First-principles data

r2SCAN with semicore states predicts that an O atom (bonded to 3 In at 2.06 to 2.18 Å) in low-density a-InGaZnO4 (ρ = 5.53 g/cm³) (non-defective cell, melt-quench realization 3) (remark: such values missed their lab check; a learned potential made the glass) has a ¹⁷O quadrupolar coupling constant C_Q of 4.10 MHz. optB88-vdW//rev-vdW-DF2 predicts that the reaction acac* + HI* → Hacac* + I* on Rh(111) (Hacac: acetylacetone (enol), acac: acetylacetonate) (remark: not checked against measurements) has a surface reaction energy ΔE, each adsorbate in its own cell of -1.82 eV. rev-vdW-DF2 on r2SCAN+rVV10 geometries gives one H2 molecule on free-standing monolayer 1H-WSe2 with one Se vacancy in the upper face (remark: r2SCAN+rVV10 missed its lab check on the few such cases measured; one such state, which may not be the lowest) an energy relative to the free gas (dissociated and chemisorbed) of -0.48 eV. r2SCAN with HSE06 band edges predicts that the Cr_i defect in hafnium dioxide (HfO2) (Pca21) (remark: a lower state may be missing; a further charge may be stable) has a minimum stable charge q_min of 0.00 e. r2SCAN+rVV10 predicts that the band of the O-H stretch of weakly hydrogen-bonded OH bonded to two Al (the higher in wavenumber of 2 such; one mode per cell) at the reacting site after the step O-H* + SiMe2(NMe2)2 → O-SiMe2(NMe2)* + HNMe2 on surface-hydroxylated α-Al2O3(0001) with bridge-bonded OH at an areal density of 15.3 nm⁻² (lateral cell size 1.4 nm²) (remark: such values missed their lab check in r2SCAN+rVV10; the product may have lower forms; rough for a hydrogen-bonded group) has an anharmonic vibrational frequency in the Morse approximation of 3704 cm-1. transition-state theory on r2SCAN+rVV10 predicts that the reaction Hf(NMe2)4 → C8H23HfN4* + H* (by C-H scission; Hf(NMe2)4 = tetrakis(dimethylamido)hafnium) at a full inhibitor layer of butanal (bound by butanal → C4H7O* + ½ H2; 5.9 per nm²) on clean molybdenum (110) surface (supercell area 1.54 nm², p_gas = 10 Pa) (remark: not checked against measurements; a higher saddle may lie on the way; a product has no bond to the surface, and might desorb; with estimated vibrations) has a log10(k_rev/s⁻¹) at 250 °C of -5.3. ωB97X-D3(BJ) gives gaseous SFBr (name: bromofluorosulfur) an interatomic distance d(S-F) of 1.609 angstrom, an interatomic distance d(S-Br) of 2.151 angstrom and a θ(Br–S–F) of 101 degrees. rev-vdW-DF2 gives a 5-atom Ta cluster on α-cristobalite SiO2(101) with 4.9 F per nm² (lowest form found, unreacted with the surface) (remark: the same calculation in r2SCAN+rVV10 missed its lab check; rests on an intact structure that is metastable against reacting with the surface) an E_b = [n E_adatom/slab − E_cluster/slab − (n − 1) E_slab]/n of 4.92 eV, a binding energy of one atom to the rest of the adsorbed cluster, relative to an isolated adatom (positive if bound) of 6.33 eV, an E_form per atom (vs. bulk metal) of 3.15 eV, an E_bind per atom, free-atom reference (positive = stable) of 5.10 eV and an E_frag (3 + 2 atoms, fragments adsorbed) of 6.96 eV. DD-PBE0 on HSE06 geometries gives the (Pt_Si + B_Si) complex in silicon (Si) (charge 0, spin 1/2, about C3v symmetry, nucleus: Si with 4 Si at 2.35 to 2.38 Å, 7.83 Å from the atom with the most spin, mean of 3 alike) a spin density integrated over the atom's Voronoi cell of 0.010 electrons. r2SCAN meta-GGA predicts that polar orthorhombic (Pca21) Hf0.5Zr0.5O2 with Sn on 6.25% of the cation sites and uncompensated vacancies on 1.56% of the O sites (stress-free, one quasi-random Hf15Zr15Sn2O63 cell, single domain, axis 1 the long one and 3 along the polarization as counted from fluorite) (remark: not checked against measurements) has a stiffness coefficient C44 of 85 GPa, a stiffness coefficient C55 of 77 GPa and a stiffness coefficient C66 of 115 GPa. r2SCAN meta-GGA predicts that the 13 non-hydroxyl O atoms (those within 4 Å of the defect) at interstitial H (charge +1; as a hydroxyl; nearest metals In at 2.3 Å, Zn at 2.5 Å, In at 2.6 Å, In at 2.6 Å and In at 2.9 Å) in amorphous In-Zn-O with In:Zn = 1:1 (remark: not checked against measurements; a learned potential made the glass; without the cell's charged background, about 0.2 eV higher per unit of positive charge) has an initial-state contribution to the mean oxygen 1s binding-energy shift from the same atoms in the absence of the defect of 0.08 eV. r2SCAN meta-GGA predicts that Ru self-diffusion along the (10-11)[1-210] symmetric tilt grain boundary in hcp Ru (remark: this method missed its lab check) has a migration activation energy of Ru monovacancies along [1-210] of 1.50 eV, a migration activation energy of Ru monovacancies along [10-1-2] of 2.41 eV and a diffusion barrier of the Ru self-interstitial along [1-210] of 0.89 eV.